| Formula | Space group | Case | Method | Remark | Result |
|---|---|---|---|---|---|
| Fe8N | I4/mmm | (101) surface, 16.5 Å film | HSE | - | net magnetic moment μ 2.50 μB/atom |
| Ba₁₁Sr₃ intermetallic | C2/m | calcium on the strontium site (CaSr) (12-fold site), 1 out of 6 | r²SCAN | - | a 22.20 Å; lattice constant b 18.84 Å; c lattice constant 4.385 Å; average of the 12 shortest interatomic distances from the doping site 4.377 Å; atomic volume change ΔΩ/Ω0 -1.208 % |
| zirconium mercury sulfide (ZrHgS₂) | R3̄m | - | HSE | - | a 3.663 Å; c lattice constant 28.69 Å; D_calc 5.317 g/cm³; avg. NN distance rNN 2.836 Å; shortest interatomic contact 2.560 Å |
| magnesium cobalt arsenide (MgCoAs) | Pnma | (010) facet, thickness t = 9.8 Å | DFT-LDA | - | work function 4.49 eV |
| zirconium cobalt phosphide (ZrCo₄P₂) | P4₂/mnm | (001) facet, thickness t = 5.2 Å | PET-OMat-S (machine-learned potential) | - | specific surface energy 2.24 J/m2 |
| zirconium titanium boride (ZrTiB₄) | P6/mmm | - | PBEsol+DMFT | - | long-time d-shell moment in the paramagnet (maximum over sites) 0.034 μ_B; maximum instantaneous local moment of a d shell 1.545 μ_B |
| CrMnAl intermetallic | I4mm | (100) facet, thickness t = 5.7 Å | MACE-MPA-0 (machine-learned potential) | - | specific surface energy 2.52 J/m2 |
| TaNb9 | P4/mmm | (110) surface, 6.9 Å film | HSE | doubtful: it includes the strain energy of another functional's geometry | specific surface energy 2.32 J/m2 |
| iron tantalum sulfide (FeTa₂S₆) | Cm | - | rVV10 | - | incompressibility 52 GPa |
| Ti₅Rh₃ intermetallic | P6₃/mcm | neutral titanium monovacancy (VTi) (8-fold site), 32 atoms/cell | DFT-LDA | - | density of states within about 0.4 eV of the Fermi energy 1.222 states/eV per atom |
| WCoNi2Si5 | P3m1 | - | r²SCAN | - | a 3.740 Å; c lattice constant 9.849 Å; D_calc 6.968 g/cm³; avg. NN distance rNN 2.313 Å; shortest interatomic contact 2.273 Å |
| Pt₉AlSn₂ intermetallic | P4/mmm | neutral platinum monovacancy (VPt) (site 3 of 4), pure-element reservoirs, 24-atom supercell | PET-MAD-S 1.6 (machine-learned potential) | - | formation energy E_f 0.97 eV |